At the r²SCAN+rVV10 level, initially bare GaN(10-10), after adsorbing 18.3 F per nm² (0.99 nm² cell) (remark: a rebuilt layer, which a real surface needn't reach; from a provisional projection) shows a mean F-Ga ICOHP (added F bonded to 2 Ga) of -4.38 eV and a mean F-Ga bond order ICOBI (added F bonded to 2 Ga) of 0.38.